DFT results

[r²SCAN] amorphous Ga-Zn oxide (Ga:Zn = 1:5), Zn atom (bonded to 4 O; 3.69 Å from the defect) at an O vacancy (charge 0; the missing O was bonded to 1 Ga and 3 Zn; nearest metals Ga at 1.4 Å, Zn at 1.7 Å, Zn at 2.0 Å, Zn at 2.3 Å and Zn at 3.4 Å) (remark: not checked against measurements; a learned potential made the glass; with the core hole its sign may differ): Zn 1s XPS binding energy shift (initial-state approximation) referenced to the mean of all Zn sites in the defect-free film = -0.24 eV, initial-state chemical shift of the Zn 1s XPS binding energy from the same atom's defect-free value = -0.04 eV
[r²SCAN] amorphous Ga-Zn mixed oxide with a molar Ga-to-Zn ratio of 2:1, Zn atom (bonded to 3 O; to 4 O without the defect; 2.70 Å from the defect) at an O vacancy with one H 2.0 Å away (charge -1; as H on metal; the missing O was bonded to 2 Ga and 2 Zn; the metals nearest to the vacant site are Ga at 1.5 Å, Zn at 1.6 Å, Ga at 2.0 Å, Zn at 2.7 Å and Zn at 2.8 Å) (remark: not checked against measurements; a learned potential made the glass; metals trap two of the electrons; without the cell's charged background, about 0.2 eV higher per unit of positive charge; with the core hole its sign may differ): Zn 1s XPS binding energy shift (initial-state approximation) referenced to the mean of all Zn sites in the defect-free film = 0.40 eV, initial-state chemical shift of the Zn 1s XPS binding energy from the same atom's defect-free value = 0.45 eV
[r²SCAN] amorphous InGaZnO_x (In/Ga/Zn molar ratio 2/1/2), Zn atom (bonded to 4 O; 3.62 Å from the defect) at an O vacancy holding one H (charge -1; as H on metal; the missing O was bonded to 1 In, 1 Ga and 1 Zn; nearest metals Ga at 1.8 Å, Zn at 1.9 Å, Zn at 2.5 Å, In at 2.7 Å and Ga at 3.6 Å) (remark: not checked against measurements; a learned potential made the glass; it may ionize in a larger cell; metals trap two of the electrons, and in HSE06 such forms are almost never as stable as charge +1; without the cell's charged background, about 0.2 eV higher per unit of positive charge; with the core hole its sign may differ): Zn 1s XPS binding energy shift (initial-state approximation) referenced to the mean of all Zn sites in the defect-free film = -0.49 eV, initial-state chemical shift of the Zn 1s XPS binding energy from the same atom's defect-free value = -0.04 eV
[r²SCAN] amorphous InGaZnO_x (In/Ga/Zn molar ratio 1/3/6), Zn atom (bonded to 4 O; to 5 O without the defect; 2.85 Å from the defect) at an O vacancy (charge +2; the missing O was bonded to 1 Ga and 3 Zn; nearest metals Zn at 1.7 Å, Ga at 2.3 Å, Ga at 2.6 Å, Zn at 2.8 Å and Zn at 2.8 Å) (remark: not checked against measurements; a learned potential made the glass; includes a lasting rearrangement of the glass; without the cell's charged background, about 0.2 eV higher per unit of positive charge; with the core hole its sign may differ): Zn 1s XPS binding energy shift (initial-state approximation) referenced to the mean of all Zn sites in the defect-free film = 0.21 eV, initial-state chemical shift of the Zn 1s XPS binding energy from the same atom's defect-free value = -0.07 eV
[r²SCAN] amorphous Ga-Zn mixed oxide with a molar Ga-to-Zn ratio of 1:2, Zn atom (bonded to 4 O; 3.36 Å from the defect) at interstitial H (charge -1; as H on metal; nearest metals Ga at 1.7 Å, Zn at 1.7 Å, Ga at 2.6 Å, Zn at 2.9 Å and Zn at 3.3 Å) (remark: not checked against measurements; a learned potential made the glass; usually not the lowest form at this charge; without the cell's charged background, about 0.2 eV higher per unit of positive charge; with the core hole its sign may differ): Zn 1s XPS binding energy shift (initial-state approximation) referenced to the mean of all Zn sites in the defect-free film = -0.04 eV, initial-state chemical shift of the Zn 1s XPS binding energy from the same atom's defect-free value = 0.15 eV
[r²SCAN] amorphous In-Zn mixed oxide with a molar In-to-Zn ratio of 1:1, Zn atom (bonded to 4 O; 2.58 Å from the defect) at interstitial H (charge -1; as a hydroxyl; nearest metals In at 2.6 Å, Zn at 2.6 Å, In at 2.6 Å, In at 2.9 Å and Zn at 2.9 Å) (remark: not checked against measurements; a learned potential made the glass; metals trap two of the electrons, and in HSE06 such forms are almost never as stable as charge +1; includes a lasting rearrangement of the glass; without the cell's charged background, about 0.2 eV higher per unit of positive charge; with the core hole its sign may differ): Zn 1s XPS binding energy shift (initial-state approximation) referenced to the mean of all Zn sites in the defect-free film = 0.12 eV, initial-state chemical shift of the Zn 1s XPS binding energy from the same atom's defect-free value = 0.10 eV
[r²SCAN] amorphous In-Zn oxide (In:Zn = 1:2), Zn atom (bonded to 4 O; 2.87 Å from the defect) at an O vacancy (charge 0; the missing O was bonded to 3 Zn; nearest metals Zn at 1.5 Å, Zn at 1.7 Å, Zn at 1.7 Å, Zn at 2.9 Å and Zn at 3.2 Å) (remark: not checked against measurements; a learned potential made the glass; with the core hole its sign may differ): Zn 1s XPS binding energy shift (initial-state approximation) referenced to the mean of all Zn sites in the defect-free film = -0.04 eV, initial-state chemical shift of the Zn 1s XPS binding energy from the same atom's defect-free value = 0.14 eV
[r²SCAN] amorphous InGaZnO_x (In/Ga/Zn molar ratio 2/1/3), Zn atom (bonded to 4 O; 3.60 Å from the defect) at an O vacancy (charge +2; the missing O was bonded to 3 In and 1 Zn; nearest metals In at 2.2 Å, Zn at 2.4 Å, In at 2.4 Å, In at 2.5 Å and Zn at 2.8 Å) (remark: not checked against measurements; a learned potential made the glass; without the cell's charged background, about 0.2 eV higher per unit of positive charge; with the core hole its sign may differ): Zn 1s XPS binding energy shift (initial-state approximation) referenced to the mean of all Zn sites in the defect-free film = 0.37 eV, initial-state chemical shift of the Zn 1s XPS binding energy from the same atom's defect-free value = 0.10 eV
[r²SCAN] amorphous In-Zn mixed oxide with a molar In-to-Zn ratio of 2:1, Zn atom (bonded to 4 O; 2.50 Å from the defect) at interstitial H (charge +1; as a hydroxyl; nearest metals Zn at 2.5 Å, In at 2.6 Å, In at 2.7 Å, In at 3.1 Å and Zn at 3.1 Å) (remark: not checked against measurements; a learned potential made the glass; includes a lasting rearrangement of the glass; without the cell's charged background, about 0.2 eV higher per unit of positive charge; with the core hole its sign may differ): Zn 1s XPS binding energy shift (initial-state approximation) referenced to the mean of all Zn sites in the defect-free film = -0.10 eV, initial-state chemical shift of the Zn 1s XPS binding energy from the same atom's defect-free value = -0.44 eV
[r²SCAN] amorphous In-Zn mixed oxide with a molar In-to-Zn ratio of 1:5, Zn atom (bonded to 4 O; 2.79 Å from the defect) at an O vacancy holding two H (charge +2; as one H on metal and a hydroxyl; the missing O was bonded to 4 Zn; nearest metals Zn at 1.7 Å, Zn at 2.0 Å, Zn at 2.2 Å, Zn at 2.6 Å and In at 3.1 Å) (remark: not checked against measurements; a learned potential made the glass; includes a lasting rearrangement of the glass; without the cell's charged background, about 0.2 eV higher per unit of positive charge; with the core hole its sign may differ): Zn 1s XPS binding energy shift (initial-state approximation) referenced to the mean of all Zn sites in the defect-free film = 0.06 eV, initial-state chemical shift of the Zn 1s XPS binding energy from the same atom's defect-free value = -0.08 eV
[r²SCAN] amorphous InGaZnO_x (In/Ga/Zn molar ratio 1/1/4), Zn atom (bonded to 4 O; to 5 O without the defect; 2.56 Å from the defect) at an O vacancy (charge 0; the missing O was bonded to 1 In, 1 Ga and 2 Zn; nearest metals Ga at 1.6 Å, Zn at 1.7 Å, In at 2.1 Å, Zn at 2.6 Å and Ga at 3.3 Å) (remark: not checked against measurements; a learned potential made the glass; with the core hole its sign may differ): Zn 1s XPS binding energy shift (initial-state approximation) referenced to the mean of all Zn sites in the defect-free film = 0.40 eV, initial-state chemical shift of the Zn 1s XPS binding energy from the same atom's defect-free value = 0.24 eV
[r²SCAN] amorphous InGaZnO_x (In/Ga/Zn molar ratio 1/3/2), Zn atom (bonded to 5 O; 2.17 Å from the defect) at an O vacancy (charge +2; the missing O was bonded to 2 Ga and 1 Zn; nearest metals Ga at 2.0 Å, Zn at 2.2 Å, Ga at 2.2 Å, Ga at 2.9 Å and Ga at 2.9 Å) (remark: not checked against measurements; a learned potential made the glass; without the cell's charged background, about 0.2 eV higher per unit of positive charge; with the core hole its sign may differ): Zn 1s XPS binding energy shift (initial-state approximation) referenced to the mean of all Zn sites in the defect-free film = 0.47 eV, initial-state chemical shift of the Zn 1s XPS binding energy from the same atom's defect-free value = 0.68 eV
[r²SCAN] amorphous In-Zn oxide (In:Zn = 1:3), Zn atom (bonded to 3 O; to 4 O without the defect; 2.78 Å from the defect) at an O vacancy (charge 0; the missing O was bonded to 1 In and 3 Zn; nearest metals Zn at 1.8 Å, Zn at 1.9 Å, In at 2.2 Å, Zn at 2.8 Å and Zn at 3.4 Å) (remark: not checked against measurements; a learned potential made the glass; with the core hole its sign may differ): Zn 1s XPS binding energy shift (initial-state approximation) referenced to the mean of all Zn sites in the defect-free film = 0.40 eV, initial-state chemical shift of the Zn 1s XPS binding energy from the same atom's defect-free value = 0.33 eV
[r²SCAN] amorphous In-Ga-Zn oxide (In:Ga:Zn = 3:1:2), Zn atom (bonded to 4 O; 3.58 Å from the defect) at an O vacancy (charge 0; the missing O was bonded to 3 In and 1 Ga; nearest metals In at 1.9 Å, In at 2.1 Å, In at 2.3 Å, Ga at 2.9 Å and Zn at 3.3 Å) (remark: not checked against measurements; a learned potential made the glass; with the core hole its sign may differ): Zn 1s XPS binding energy shift (initial-state approximation) referenced to the mean of all Zn sites in the defect-free film = 0.26 eV, initial-state chemical shift of the Zn 1s XPS binding energy from the same atom's defect-free value = -0.15 eV
[r²SCAN] amorphous Ga-Zn mixed oxide with a molar Ga-to-Zn ratio of 5:1, Zn atom (bonded to 4 O; 3.19 Å from the defect) at interstitial H (charge -1; as H on metal; nearest metals Ga at 1.5 Å, Zn at 2.1 Å, Ga at 2.5 Å, Ga at 2.8 Å and Ga at 2.9 Å) (remark: not checked against measurements; a learned potential made the glass; usually not the lowest form at this charge; without the cell's charged background, about 0.2 eV higher per unit of positive charge; with the core hole its sign may differ): Zn 1s XPS binding energy shift (initial-state approximation) referenced to the mean of all Zn sites in the defect-free film = -0.27 eV, initial-state chemical shift of the Zn 1s XPS binding energy from the same atom's defect-free value = 0.19 eV
[r²SCAN] amorphous InGaZnO_x (In/Ga/Zn molar ratio 2/1/1), Zn atom (bonded to 4 O; to 5 O without the defect; 2.57 Å from the defect) at an O vacancy with one H 3.1 Å away (charge -1; as H on metal; the missing O was bonded to 1 Ga and 2 Zn; the metals nearest to the vacant site are Zn at 1.6 Å, Ga at 1.6 Å, Zn at 2.2 Å, Zn at 2.6 Å and In at 3.3 Å) (remark: not checked against measurements; a learned potential made the glass; the structure isn't a minimum in HSE06; it may ionize in a larger cell; metals trap two of the electrons, and in HSE06 such forms are almost never as stable as charge +1; without the cell's charged background, about 0.2 eV higher per unit of positive charge; with the core hole its sign may differ): Zn 1s XPS binding energy shift (initial-state approximation) referenced to the mean of all Zn sites in the defect-free film = 0.18 eV, initial-state chemical shift of the Zn 1s XPS binding energy from the same atom's defect-free value = 0.15 eV
[r²SCAN] amorphous In-Ga-Zn oxide (In:Ga:Zn = 5:1:6), Zn atom (bonded to 4 O; 3.30 Å from the defect) at an O vacancy (charge 0; the missing O was bonded to 2 In and 1 Ga; nearest metals In at 1.6 Å, Ga at 1.7 Å, In at 2.4 Å, Zn at 3.3 Å and In at 3.6 Å) (remark: not checked against measurements; a learned potential made the glass; it may ionize in a larger cell; with the core hole its sign may differ): Zn 1s XPS binding energy shift (initial-state approximation) referenced to the mean of all Zn sites in the defect-free film = -0.02 eV, initial-state chemical shift of the Zn 1s XPS binding energy from the same atom's defect-free value = -0.08 eV